{"compound": "adsorbate-free W(110) surface", "system": "ordered monolayer of the alcohol C12H26O (R-OH → RO* + ½ H2, R = dodecyl), areal density 4.72 nm⁻², 1-molecule supercell", "method": "rev-vdW-DF2", "N_gauche in the tails [per cell]": 0, "average number of bonds between adsorbate and surface, Nb [per molecule]": 3, "mean O_ads–W_surf bond length [Å]": 2.22}
{"compound": "bare (111)-oriented Cu2O surface", "system": "ordered monolayer of the amine C12H27N (R-NH2 → RNH2*, R = dodecyl), areal density 3.23 nm⁻², 1-molecule supercell", "method": "rev-vdW-DF2", "remark": "a non-stoichiometric surface may be more stable; includes a rearrangement of the surface", "N_gauche in the tails [per cell]": 0, "average number of bonds between adsorbate and surface, Nb [per molecule]": 1, "molecule–substrate bond length d(N–Cu) [Å]": 1.94}
{"compound": "hydroxylated α-Al2O3(0001), with 15.3 bridging OH per nm²", "system": "ordered monolayer of the silanetriol C10H7F17O3Si (O-H* + R-Si(OH)3 → O-Si(OH)2R* + H2O, R = 1H,1H,2H,2H-perfluorodecyl), 2.56 molecules per nm², 1 per cell", "method": "rev-vdW-DF2", "remark": "the silanes aren't cross-linked", "N_gauche in the tails [per cell]": 0, "average number of bonds between adsorbate and surface, Nb [per molecule]": 1, "molecule–substrate bond length d(Si–O) [Å]": 1.64}
{"compound": "bare monoclinic HfO2(-111)", "system": "ordered monolayer of the amine C4H11N (R-NH2 → RNH2*, R = butyl), 2.29 molecules per nm², 1 per cell", "method": "rev-vdW-DF2", "N_gauche in the tails [per cell]": 0, "average number of bonds between adsorbate and surface, Nb [per molecule]": 1, "molecule–substrate bond length d(N–Hf) [Å]": 2.35}
{"compound": "bare monoclinic WO3(001) substrate", "system": "ordered monolayer of the thiol C11H24OS (R-SH → RS* + H*, R = 11-hydroxyundecyl, H* on a surface anion), areal density 3.69 nm⁻², 2-molecule supercell", "method": "rev-vdW-DF2", "remark": "protons moved, so the layer isn't quite the equation's product", "N_gauche in the tails [per cell]": 0, "average number of bonds between adsorbate and surface, Nb [per molecule]": 1, "mean S_ads–W_surf bond length [Å]": 2.88}
{"compound": "bare Cu(111)", "system": "ordered monolayer of the thiol C8H18S (R-SH → RS* + ½ H2, R = octyl), 4.55 molecules per nm², 1 per cell", "method": "rev-vdW-DF2", "remark": "without the metal adatoms that real thiolates bind", "N_gauche in the tails [per cell]": 0, "average number of bonds between adsorbate and surface, Nb [per molecule]": 2, "mean S_ads–Cu_surf bond length [Å]": 2.29}
{"compound": "bare monoclinic ZrO2(-111) substrate", "system": "ordered monolayer of the amine C18H39N (R-NH2 → RNH2*, R = octadecyl), areal density 4.51 nm⁻², 2-molecule supercell", "method": "rev-vdW-DF2", "N_gauche in the tails [per cell]": 0, "average number of bonds between adsorbate and surface, Nb [per molecule]": 1, "mean N_ads–Zr_surf bond length [Å]": 2.48}
{"compound": "adsorbate-free Au(111) surface", "system": "ordered monolayer of the alkyne C20H38 (R-C≡CH → RCC* + ½ H2, R = octadecyl), areal density 3.92 nm⁻², 2-molecule supercell", "method": "rev-vdW-DF2", "remark": "without the herringbone reconstruction", "N_gauche in the tails [per cell]": 0, "average number of bonds between adsorbate and surface, Nb [per molecule]": 3, "mean C_ads–Au_surf bond length [Å]": 2.27}
{"compound": "adsorbate-free anatase TiO2(101)", "system": "ordered monolayer of the carboxylic acid C5H10O2 (R-COOH → RCOO* + H*, R = butyl, H* on a surface anion), areal density 3.45 nm⁻², 2-molecule supercell", "method": "rev-vdW-DF2", "N_gauche in the tails [per cell]": 0, "average number of bonds between adsorbate and surface, Nb [per molecule]": 1.5, "mean O_ads–Ti_surf bond length [Å]": 2.04}
{"compound": "adsorbate-free Ru(0001) surface", "system": "ordered monolayer of the alcohol C4H10O (R-OH → RO* + ½ H2, R = butyl), areal density 3.97 nm⁻², 1-molecule supercell", "method": "rev-vdW-DF2", "N_gauche in the tails [per cell]": 0, "average number of bonds between adsorbate and surface, Nb [per molecule]": 3, "mean O_ads–Ru_surf bond length [Å]": 2.18}
{"compound": "α-quartz SiO2(0001) surface with a geminal silanol density of 9.7 nm⁻²", "system": "ordered monolayer of the silanetriol C11H26O3Si (O-H* + R-Si(OH)3 → O-Si(OH)2R* + H2O, R = undecyl), areal density 3.25 nm⁻², 2-molecule supercell", "method": "rev-vdW-DF2", "remark": "the silanes aren't cross-linked; includes a rearrangement of the surface", "N_gauche in the tails [per cell]": 0, "average number of bonds between adsorbate and surface, Nb [per molecule]": 1, "mean Si_ads–O_surf bond length [Å]": 1.67}
{"compound": "adsorbate-free Co(0001) surface", "system": "ordered monolayer of the amine C18H39N (R-NH2 → RNH2*, R = octadecyl), areal density 4.76 nm⁻², 1-molecule supercell", "method": "rev-vdW-DF2", "N_gauche in the tails [per cell]": 0, "average number of bonds between adsorbate and surface, Nb [per molecule]": 1, "molecule–substrate bond length d(N–Co) [Å]": 2.13}
{"compound": "adsorbate-free Ag(111) surface", "system": "ordered monolayer of the thiol C12H26S (R-SH → RS* + ½ H2, R = dodecyl), areal density 3.97 nm⁻², 2-molecule supercell", "method": "rev-vdW-DF2", "remark": "without the metal adatoms that real thiolates bind", "N_gauche in the tails [per cell]": 0, "average number of bonds between adsorbate and surface, Nb [per molecule]": 2.5, "mean S_ads–Ag_surf bond length [Å]": 2.58}
{"compound": "bare TiN(100)", "system": "ordered monolayer of the phosphonic acid C4H11O3P (R-PO(OH)2 → RPO3* + H2, R = butyl), 3.2 molecules per nm², 2 per cell", "method": "rev-vdW-DF2", "N_gauche in the tails [per cell]": 0, "average number of bonds between adsorbate and surface, Nb [per molecule]": 3, "mean O_ads–Ti_surf bond length [Å]": 2.02}
{"compound": "bare (10-10)-oriented GaN surface", "system": "ordered monolayer of the thiol C12H26S (R-SH → RS* + H*, R = dodecyl, H* on a surface anion), areal density 4.06 nm⁻², 2-molecule supercell", "method": "rev-vdW-DF2", "N_gauche in the tails [per cell]": 0, "average number of bonds between adsorbate and surface, Nb [per molecule]": 1.5, "mean S_ads–Ga_surf bond length [Å]": 2.42}
{"compound": "β-Si3N4(0001) surface bearing 6.0 OH and 6.0 NH per square nanometer", "system": "ordered monolayer of the silanetriol C8H20O3Si (O-H* + R-Si(OH)3 → O-Si(OH)2R* + H2O, R = octyl), areal density 2 nm⁻², 1-molecule supercell", "method": "rev-vdW-DF2", "remark": "the silanes aren't cross-linked", "N_gauche in the tails [per cell]": 0, "average number of bonds between adsorbate and surface, Nb [per molecule]": 1, "molecule–substrate bond length d(Si–O) [Å]": 1.66}
{"compound": "4H-SiC(0001), with one OH on each top Si atom", "system": "ordered monolayer of the silanetriol C12H28O3Si (O-H* + R-Si(OH)3 → O-Si(OH)2R* + H2O, R = dodecyl), areal density 3.49 nm⁻², 2-molecule supercell", "method": "rev-vdW-DF2", "remark": "on the hexagonally stacked one of this polytype's two terraces; the silanes aren't cross-linked", "N_gauche in the tails [per cell]": 1, "average number of bonds between adsorbate and surface, Nb [per molecule]": 1, "mean Si_ads–O_surf bond length [Å]": 1.67}
{"compound": "bare Mo(110)", "system": "ordered monolayer of the sulfonic acid C4H10O3S (R-SO3H → RSO3* + ½ H2, R = butyl), 4.09 molecules per nm², 2 per cell", "method": "rev-vdW-DF2", "N_gauche in the tails [per cell]": 0, "average number of bonds between adsorbate and surface, Nb [per molecule]": 3, "mean O_ads–Mo_surf bond length [Å]": 2.26}
{"compound": "bare Ir(111)", "system": "ordered monolayer of the thiol C18H38S (R-SH → RS* + ½ H2, R = octadecyl), 5.24 molecules per nm², 1 per cell", "method": "rev-vdW-DF2", "N_gauche in the tails [per cell]": 0, "average number of bonds between adsorbate and surface, Nb [per molecule]": 3, "mean S_ads–Ir_surf bond length [Å]": 2.54}
{"compound": "adsorbate-free Ta(110) surface", "system": "ordered monolayer of the phosphonic acid C12H27O3P (R-PO(OH)2 → RPO3* + H2, R = dodecyl), areal density 3.72 nm⁻², 2-molecule supercell", "method": "rev-vdW-DF2", "N_gauche in the tails [per cell]": 0, "average number of bonds between adsorbate and surface, Nb [per molecule]": 4.5, "mean O_ads–Ta_surf bond length [Å]": 2.23}
{"compound": "adsorbate-free Pt(111) surface", "system": "ordered monolayer of the thiol C8H18S (R-SH → RS* + ½ H2, R = octyl), areal density 5 nm⁻², 1-molecule supercell", "method": "rev-vdW-DF2", "N_gauche in the tails [per cell]": 0, "average number of bonds between adsorbate and surface, Nb [per molecule]": 2, "mean S_ads–Pt_surf bond length [Å]": 2.33}